Calculated properties

## one W atom on free-standing monolayer 1H-MoS2 with two S vacancies, one in each face and as close as they can be, where it lands
r2SCAN+rVV10 results
net Bader charge of W: 0.41 e
Hirshfeld atomic spin moment, W: 0.00 Bohr magnetons
total spin moment of the cell: 0 Bohr magnetons
minimum W–Mo separation: 2.40 Å
minimum W–S separation: 2.57 Å

## nickel monoaluminide (NiAl) (space group Pm-3m, No. 221), tungsten substituting for aluminum
r²SCAN results
W Bader charge: 0.38 e
local magnetic moment on W: 0.0 Bohr magnetons
defect relaxation volume: 5.1 Å^3
nearest W–Ni separation: 2.48 Å
nearest W–Al separation: 2.89 Å

## molybdenum disilicide (MoSi2) (space group I4/mmm, No. 139), tungsten substituting for molybdenum
r²SCAN results
W Bader charge: 0.06 e
local magnetic moment on W: 0.0 Bohr magnetons
defect relaxation volume: 0.2 Å^3
nearest W–Si separation: 2.61 Å
nearest W–Mo separation: 3.20 Å

## molybdenum (Mo) (space group Im-3m, No. 229), W solute atom at an Mo lattice site, coherent TB on (112),
r²SCAN results
QTAIM charge of W in the site adjacent to the fault plane: -0.16 e
nearest-neighbour distance of W at the site closest to the fault plane: 2.731 Å
Bader charge on W in the bulk-like region far from the fault: -0.18 e
shortest bond length of W in the bulk-like region away from the fault: 2.73 Å
defect relaxation volume away from the fault, in the bulk-like region: 0.3 Å^3